DFT results

Q: What does DFT-HSE06 give for a regular Hf atom (as a self-trapping site) near the interface of HfO2/nitrided SiO2 on Si(001) (0.5 Å into the amorphous SiO2 from interface 3, the second interface of SiO2 with HfO2, at a site bonded to 2 N + 3 O, Fermi level at the VBM of Si) (remark: one site in one model; not checked against measurements)?
A: The relative formation energy at q = 0, referenced to the neutral site as built is 0.00 eV.